* single Sb adatom on the Ni(100) surface: RPBE distance to the nearest Ni atom (at the easiest hop's saddle) 2.42 Å, height above the clean surface's outermost atom (at the easiest hop's saddle) 1.99 Å, Bader charge (at the easiest hop's saddle) 0.19 e, magnitude of its Hirshfeld spin moment (at the easiest hop's saddle) 0.01 μB